{"formula": "gas-phase dissociation tBuCHO → (CH3)3CCO + H", "case": "parent molecule: 2,2-dimethylpropanal", "xc": "B2GP-PLYP-D3(BJ)//ωB97X-D3(BJ)", "remark": "not checked against measurements", "bond dissociation energy (BDE) at 0 K [eV]": 3.68}
{"formula": "gaseous AsCl3", "case": "name: arsenic trichloride", "xc": "binary-encounter-Bethe (BEB) theory on Hartree-Fock orbitals with an ωB97M-V threshold", "remark": "not checked against measurements", "peak total electron-impact ionisation cross-section [Å²]": 12.3, "energy of the electron-impact ionisation cross-section maximum [eV]": 69}